Simulation summary

Q: What does DFT (PBEsol) give for La7LuSi8O28 (P1)?
A: The vt (polycrystal) is 2.472 km/s and the ΘD (elastic) is 349.4 K.

Task: estimate the DFT (PBEsol) result for Sr5S4Se (C2/m).
Answer: vt (polycrystal) 2.911 km/s and ΘD (elastic) 319.3 K

Task: estimate the PET-OMat-S (machine-learned potential) result for Co6FeGa4Mn (I4/mmm).
Answer: vt (polycrystal) 2.974 km/s and ΘD (elastic) 433.7 K

Q: What does MACE-MPA-0+D3(BJ) (machine-learned potential) give for Cs8Cu2K2O4STe (I4/mmm)?
A: The vt (polycrystal) is 1.585 km/s and the ΘD (elastic) is 162.2 K.

Task: estimate the DFT (PBEsol) result for FeGa4Mn4Ni4Ru3 (P-43m).
Answer: vt (polycrystal) 3.074 km/s and ΘD (elastic) 445.0 K

Task: estimate the DFT (PBEsol) result for Co4TaTi5 (P4/mmm).
Answer: vt (polycrystal) 2.641 km/s and ΘD (elastic) 371.2 K

Task: estimate the r2SCAN meta-GGA result for Mg2O3S2Zn3 (P1).
Answer: vt (polycrystal) 2.987 km/s and ΘD (elastic) 407.2 K

Q: What does PET-OMAD-S (machine-learned potential) give for Al4As6GaIn (Cm)?
A: The vt (polycrystal) is 2.786 km/s and the ΘD (elastic) is 321.6 K.

Q: What does SevenNet-0 (machine-learned potential) give for Ga2LuNi2Sc3 (I4mm)?
A: The vt (polycrystal) is 1.812 km/s and the ΘD (elastic) is 232.7 K.

Q: What does DFT (PBEsol) give for CdCuTi4 (Pmmn)?
A: The vt (polycrystal) is 2.610 km/s and the ΘD (elastic) is 344.8 K.

Q: What does MACE-MPA-0 (machine-learned potential) give for Cs4Se2TeS3 (P1)?
A: The vt (polycrystal) is 1.144 km/s and the ΘD (elastic) is 111.2 K.

Q: What does SevenNet-0 (machine-learned potential) give for Ge7La4Ni6Pt2Si (I-42m)?
A: The vt (polycrystal) is 1.826 km/s and the ΘD (elastic) is 235.5 K.